Ge1 Hf1 O4 [#123] by DFT (PBEsol) => enthalpy of formation -2.3 eV atom⁻¹
C2 Co3 Ni1 [#6] by RPBE => volume 9 Å³ per atom
ordered CdTe₀.₇₅S₀.₂₅ [#8] by r2SCAN+rVV10 => enthalpy of formation -0.6 eV atom⁻¹
Nb1 O8 Ti1 V2 [#35] by PET-OMat-S (machine-learned potential) => softest optical mode frequency at q = 0 (negative if unstable) -85.33 cm⁻¹